{"formula": "GaCo2Ti", "sg": "#225", "case": "+4.5% (001) biaxial strain, out-of-plane dimension fixed", "xc": "SevenNet-l3i5 (machine-learned potential)", "lowest optical phonon frequency at Γ (imaginary shown as negative) [cm⁻¹]": 91.43}
{"formula": "WZrS3Te", "sg": "#156", "xc": "DFT-r2SCAN", "density of electronic states g(E) within roughly 0.2 eV on either side of the Fermi level [states/eV per atom]": 0.452}
{"formula": "Zr4AlGe", "sg": "I422", "xc": "PET-OMAD-S (machine-learned potential)", "remark": "without LO-TO splitting", "maximum zone-center phonon frequency (no LO-TO splitting) [cm⁻¹]": 310}
{"formula": "MgSrBr2", "sg": "#166", "xc": "DFT-PBEsol", "ΔE_f [eV atom⁻¹]": -1.35}